Simulation summary

r2SCAN on r2SCAN+rVV10 geometries run on bare, unpassivated (001) surface of the monoclinic polymorph of HfO2, surface O atom (bonded to 2 Hf, and to Al of the adsorbate; 0.1 Å below the adsorbate-free surface's top heavy atom) beside intact adsorbed AlMe2(OiPr), adsorbed at an areal density of 0.95/nm² (remark: the surface is metastable, as it has a lower form; at best metastable, as a reacted form is lower; a bond of the surface opens) finished: Bader atomic charge q(O) in the electronic ground state = -1.45 e, Bader charge on O in the core-hole state, including the charge of the hole = -0.86 e